Crystal & Case & Method & Remark & Result \\
\hline
hydroxylated α-Al₂O₃(0001) with a bridging OH density of 15.3 nm⁻² & band of the O-H stretch of weakly hydrogen-bonded OH bonded to two Al (mixed with the O-H stretch of hydrogen-bonded OH bonded to two Al; one mode per cell) at the reacting site after the step O-H* + MoF6 → O-MoF5* + HF, supercell cross-section 1.4 nm² & r²SCAN+rVV10 & not checked against measurements; the product may have lower forms & per-cell infrared absorption intensity for light polarized normal to the surface 56 km/mol \\
OH-terminated amorphous SiO₂ (4.1 OH nm⁻²) & band of the O-H stretch of hydrogen-bonded OH bonded to Si (the 2nd highest in wavenumber of 3 such; one mode per cell) at the reacting site before the step O-H* + SiMe3Cl → O-SiMe3* + HCl, supercell cross-section 1.5 nm² & PBEsol & not checked against measurements; one small patch, and a learned potential made the glass; rough, from few k-points & IR intensity per cell summed over both in-plane directions 470 km/mol \\
hydroxylated m-HfO₂(1̄11) with 2.3 terminal and 2.3 bridging OH groups per nm² & band of the bend of OH bonded to two Hf (the higher in wavenumber of 2 such; one mode per cell) at the reacting site before the step O-H* + SiMe2(NMe2)2 → O-SiMe2(NMe2)* + HNMe2, supercell cross-section 1.3 nm² & rev-vdW-DF2 & not checked against measurements & per-cell infrared absorption intensity for light polarized normal to the surface 0.2 km/mol \\
(0001)-oriented β-Si₃N₄ with 6.0 NH₂ and 6.0 NH surface species per nm² & band of the rock of CH3 bonded to Si (mixed with the antisymmetric Si-C stretch of CH3 bonded to Si; the 4th highest in wavenumber of 4 such; one mode per cell) at the reacting site after the step N-H* + SiMe3(NMe2) → N-SiMe2(NMe2)* + CH4, supercell cross-section 1.5 nm² & PBEsol & not checked against measurements; the product may have lower forms; rough, from few k-points & IR intensity per cell summed over both in-plane directions 6.5 km/mol \\
bare AlN(10-10) & band of the Mo-Cl stretch of Cl bonded to Mo (mixed with the motion of the slab's own bonds; one mode per cell) at the reacting site after the step MoO2Cl2 → MoO2Cl* + Cl*, supercell cross-section 0.9 nm² & rev-vdW-DF2 & not checked against measurements; the product may have lower forms; less sure, as it couples to atoms that were held & per-cell infrared absorption intensity for light polarized normal to the surface 14 km/mol \\
otherwise clean Si(001)-2×1 & band of the Ge-Cl stretch of Cl bonded to Ge (one mode per cell) at the reacting site before the step Cl* + H* → HCl(g) (at the two atoms of one dimer (Ge-Cl and Ge-H)), 2.4 nm² cell & r²SCAN+rVV10 & not checked against measurements; this method's intensities are noisy on Si and Ge, and weak ones by twofold or more & per-cell infrared absorption intensity for light polarized normal to the surface 15 km/mol \\
clean Si0.25Ge0.75(001)-2×1 & band of the antisymmetric deformation of SiH3 bonded to Si (mixed with the scissor of SiH2 bonded to two Si; 3 modes per cell) at the reacting site after the step Si2H6(g) → Si2H5* + H* (at the two atoms of one dimer (bare Si and bare Si)), supercell cross-section 2.5 nm² & PBEsol & not checked against measurements; the product may have lower forms; rough, from few k-points & IR intensity per cell summed over both in-plane directions 200 km/mol \\
bare Ru(0001) & band of the N-H stretch of NH bonded to C and Ru (one mode per cell) at the reacting site after the step aniline → NHPh* + H* (aniline dissociates at a bond to H), 1.0 nm² cell & r²SCAN+rVV10 & not checked against measurements; the product may have lower forms & per-cell infrared absorption intensity for light polarized normal to the surface 0.4 km/mol \\
otherwise H-covered Ge(001)-2×1, with its top layer of Si & band of the twist of SiH2 bonded to two Ge (one mode per cell) at the reacting site before the step Cl* + H* → HCl(g) (with both atoms from the first of two neighbouring top atoms that aren't dimerised (SiH-Cl and SiH-H); each site atom also has an outer H), supercell cross-section 2.6 nm² & PBEsol & not checked against measurements & per-cell infrared absorption intensity for light polarized normal to the surface 0.0 km/mol \\
H-covered 4H-SiC(0001) with bilayer steps & band of the bend of CH bonded to three Si (2 modes per cell) at the reacting site before the step H* + H* → H2(g) (at an atom of a step's edge and the lower terrace's nearest (C-H and Si-H); with very narrow terraces), 2.6 nm² cell & rev-vdW-DF2 & not checked against measurements & per-cell infrared absorption intensity for light polarized normal to the surface 10 km/mol \\
Si0.5Ge0.5(100)-(2×1), with one H on each dimer atom & band of the bend of GeH bonded to two Ge and Si (2 modes per cell) at the reacting site before the step Si-H* + Hf(NMe2)4 → Si-Hf(NMe2)3* + HNMe2, 1.2 nm² cell & r²SCAN+rVV10 & not checked against measurements; this method's intensities are noisy on Si and Ge, and weak ones by twofold or more; one random arrangement of the alloy & per-cell infrared absorption intensity for light polarized normal to the surface 0.6 km/mol \\
pristine Mo(110) & band of the umbrella of CH3 bonded to C (one mode per cell) at the reacting site after the step EtSH → SEt* + H* (EtSH dissociates at a bond to H), supercell cross-section 1.1 nm² & r²SCAN+rVV10 & not checked against measurements; the product may have lower forms & per-cell infrared absorption intensity for light polarized normal to the surface 0.0 km/mol \\
TiN(111), with a full layer of NH in the places of the next N & band of the skeletal bend at NH bonded to three Ti (mixed with the antisymmetric Ti-N stretch of NH bonded to three Ti; Ti-N stretch of NH bonded to three Ti; 21 modes per cell), supercell cross-section 0.9 nm² & PBEsol & not checked against measurements; an idealized termination; less sure, as it couples to atoms that were held & per-cell infrared absorption intensity for light polarized normal to the surface 0.0 km/mol \\